Simulation summary

Crystal	Symmetry	System	Method	Remark	Result	measured
YAl2GaN4	Cmmm	-	r²SCAN	-	volume 10 Å³/atom	-
V₂CuGa	Ama2	-	GGA-PBEsol	doubtful	density of states within about 0.2 eV of the Fermi level 0.947 states/eV per atom	-
C₁₄H₁₂N₂Se₄	P-1	at a pressure of 2 GPa	HSE06+D3	-	computed smallest direct gap 1.282 eV; hole mass (harmonic mean over directions) 2.284 m_e	-
KF2H	R-3m	-	r2SCAN+rVV10	-	energy of formation -2.4 eV/atom	KF2H (alpha): formation enthalpy = -927.68 kJ/mol (298 K)
CdMn₂Rh₃	P4/mmm	-	r²SCAN	-	density 9.984 g/cm³; mean distance to the nearest neighbour 2.635 Å; lattice constant a 3.038 Å; lattice constant c 9.566 Å; mean distance from the Cd site to its 14 nearest neighbours 2.950 Å	-
Nb6MgPd3	Amm2	-	r2SCAN+SOC	-	energy of formation -0.2 eV/atom	-
Sr₄PBiS	I4mm	-	GGA-PBEsol	-	volume 34 Å³/atom	-
In3GaAs3Sb	Amm2	-	HSE	-	computed band gap 0.3 eV	-
MgMoIr₂	P4/mmm	-	WC+SOC	-	density of states within about 0.2 eV of the Fermi level 0.608 states/eV per atom; mean Fermi velocity 5.434 10⁵ m/s	-
Cs₃SF	Pm-3m	lattice parameters set to Rb₃SF values	GW (G0W0@r2SCAN)	-	extinction coefficient at 589 nm 0.000	-
C₃H₂₀N₄S₁₀	Fmm2	-	B1WC	-	computed band gap 2.5 eV	-
ZnIn2Se4	P-42m	-	GGA-PBEsol	-	energy of formation -0.6 eV/atom	-